First-principles data

| formula | case | functional | remark | result |
|---|---|---|---|---|
| hydroxylated monoclinic HfO2(-111), with 2.3 terminal OH and 2.3 bridging OH per nm² | reaction O-H* + Ru(dmbd)(CO)3 → O-Ru(CO)3(dmbd·H)* (Ru(dmbd)(CO)3 = tricarbonyl(2,3-dimethylbutadiene)ruthenium), 1.31 nm² cell | rev-vdW-DF2//r2SCAN+rVV10 | not checked against measurements | reaction energy before product desorption, relative to the separated reactants, with the surface annealed -0.21 eV |
| pristine Ru(0001) | reaction [C5H6O2]H* + CoCp2 → [C5H6O2]Co(C5H5)* + CpH (CoCp2 = bis(cyclopentadienyl)cobalt) at a full inhibitor layer of acetylacetone (enol) (bound by Hacac → C5H7O2* + ½ H2; 2.5 per nm²), less one molecule per cell,, supercell area 1.57 nm², p_gas = 10 Pa | transition-state theory on r2SCAN+rVV10 | not checked against measurements; a structure isn't fully relaxed; from a constrained structure, not a true saddle; the final products' energy is unknown; with estimated vibrations | log10 of the net rate per site in s⁻¹ at 150 °C, ignoring competing reactions -15.4; log10 of the net rate per site in s⁻¹ at 250 °C, ignoring competing reactions -12.4; log10 of the net rate per site in s⁻¹ at 350 °C, ignoring competing reactions -10.5 |
| bare TiN(100) | reaction [C4H9S]* + GaCl3 → Cl* + [C4H9S]GaCl2 at a full inhibitor layer of butanethiol (bound by BuSH → C4H9S* + ½ H2; 5.6 per nm²), 1.78 nm² cell | rev-vdW-DF2//r2SCAN+rVV10 | not checked against measurements; in the adsorbed product the ligand only bridges to the surface; other bonds change too; the reference layer relaxed to a lower form | final-state energy with products adsorbed, relative to reactants at infinite separation -0.10 eV |
| pristine W(110) | H2O adsorbed on a full inhibitor layer of diethyl sulfide (bound by Et2S → C2H5S* + C2H5*; 2.7 per nm²), 1.48 nm² supercell | transition-state theory on rev-vdW-DF2//r2SCAN+rVV10 | r2SCAN+rVV10 missed its lab check on layers' densities and losses; the reference surface relaxed to a lower form | log10 of the molecular desorption rate constant in s⁻¹ at 150 °C 12.8 |